First-principles data

Crystal & Method & Remark & Result \\
\hline
in-layer Ni interstitial in free-standing GaSe monolayer & rev-vdW-DF2 & - & charge state with the lowest formation energy at midgap E$_{F}$ 0.00 e \\
Mg on Ga's site in free-standing monolayer GaS & r²SCAN+rVV10 & - & charge state with the lowest formation energy at midgap E$_{F}$ -1 e \\
adsorbed H atom adjacent to vanadium substituting for Mo in an isolated 2H-MoS$_{2}$ monolayer & HSE06 & - & charge state with the lowest formation energy at midgap E$_{F}$ 0.00 e; most positive stable charge state 0.00 e; q$_{min}$ (stable charge states) -1 e \\
Cl adatom defect in free-standing monolayer WS$_{2}$ (2H phase) & r²SCAN+rVV10 & - & charge state with the lowest formation energy at midgap E$_{F}$ 0.00 e \\
interstitial Co inside the layer in free-standing monolayer 2H-MoSe2 & r²SCAN+rVV10 & - & charge state with the lowest formation energy at midgap E$_{F}$ 0.00 e \\
Ti_W defect in a free-standing 2H-WSe$_{2}$ monolayer & r²SCAN+rVV10 & - & charge state with the lowest formation energy at midgap E$_{F}$ -1 e \\
O interstitial impurity inside a free-standing trigonal-prismatic (2H) MoTe$_{2}$ monolayer & rev-vdW-DF2 & - & charge state with the lowest formation energy at midgap E$_{F}$ 0.00 e \\
Al atom occupying the N lattice site of a freestanding h-BN single layer & rev-vdW-DF2 & a further charge may be stable & charge state with the lowest formation energy at midgap E$_{F}$ 0.00 e \\
missing Ge atom in free-standing puckered monolayer GeS & HSE06 & - & charge state with the lowest formation energy at midgap E$_{F}$ 0.00 e; most positive stable charge state 0.00 e; q$_{min}$ (stable charge states) -2 e \\
Sn on Se's site in free-standing monolayer 1T-PtSe2 & HSE06 & - & charge state with the lowest formation energy at midgap E$_{F}$ 0.00 e; most positive stable charge state 1 e; q$_{min}$ (stable charge states) -1 e \\
Re on Hf's site beside a vacancy of S in free-standing monolayer 1T-HfS2 & dielectric-dependent range-separated hybrid r²SCAN & a further charge may be stable & charge state with the lowest formation energy at midgap E$_{F}$ 1 e; most positive stable charge state 2 e; q$_{min}$ (stable charge states) -1 e \\
Se substituting for Sn in free-standing monolayer 1T-SnSe$_{2}$ & rev-vdW-DF2 & - & charge state with the lowest formation energy at midgap E$_{F}$ 0.00 e \\
O on an outer site of N in free-standing monolayer WSi2N4 & r²SCAN+rVV10 & - & charge state with the lowest formation energy at midgap E$_{F}$ 1 e \\
S adatom on free-standing monolayer phosphorene & rev-vdW-DF2 & - & charge state with the lowest formation energy at midgap E$_{F}$ 0.00 e \\
freestanding 1T-SnS$_{2}$ monolayer with one Pd adatom & r²SCAN+rVV10 & - & charge state with the lowest formation energy at midgap E$_{F}$ 0.00 e \\
an adatom of Se on the S face on free-standing monolayer MoSSe (Janus 2H) & rev-vdW-DF2 & - & charge state with the lowest formation energy at midgap E$_{F}$ 0.00 e \\